Computed values

Within DFT-HSE06, a substitutional bismuth impurity at the tungsten site in WO3 (P2_1/c, no. 14) (remark: spin-orbit coupling matters here, and is left out; the host's gap is unsure; not checked against measurements) is found to have a transition level above valence band (+3/+1) of 1.04 eV, a transition level below conduction band (+3/+1) of 2.13 eV, a transition level above valence band (+1/-1) of 1.04 eV, a transition level below conduction band (+1/-1) of 2.13 eV, a transition level above valence band (-1/-3) of 2.41 eV and a transition level below conduction band (-1/-3) of 0.75 eV.
Within HSE06 on r²SCAN geometries, an O atom (bonded to 1 In and 2 Zn; 3.90 Å from the defect) at interstitial H (charge -1; as a hydroxyl; nearest metals Zn at 2.4 Å, Zn at 2.4 Å, Zn at 2.7 Å, Zn at 2.8 Å and Zn at 2.9 Å) in amorphous indium-zinc oxide (1:3 In:Zn) (remark: such values missed their lab check; a learned potential made the glass; it may ionize in a larger cell; metals trap two of the electrons, and in HSE06 such forms are almost never as stable as charge +1; includes a lasting rearrangement of the glass) is found to have a quadrupole coupling C_Q of ¹⁷O of 4.69 MHz.
Within HSE06 on r²SCAN geometries, an In atom (bonded to 5 O; to 6 O without the defect; 2.11 Å from the defect) at an O vacancy (charge 0; the missing O was bonded to 2 In, 1 Ga and 1 Zn; nearest metals Zn at 1.7 Å, In at 2.1 Å, In at 2.1 Å, Ga at 2.5 Å and In at 3.3 Å) in amorphous In-Ga-Zn oxide (In:Ga:Zn = 1:2:1) (remark: such values missed their lab check, which had only other elements; a learned potential made the glass) is found to have a quadrupole coupling C_Q of ¹¹⁵In of 212 MHz.
Within HISS, interstitial O near the interface of amorphous HfO2 on amorphous In3GaZn2O8 (4.3 Å into the amorphous In3GaZn2O8 from interface 2, bonded to 2 In + 2 Zn at charge +2, bonded to 3 In + 1 Zn at charge -2, Fermi level at the VBM of amorphous In3GaZn2O8, against O2 molecules) (remark: one site in one model; the defect moves or rebonds away from this site; its depth differs with its charge; not checked against measurements) is found to have a formation energy (charge +2) of -1.78 eV.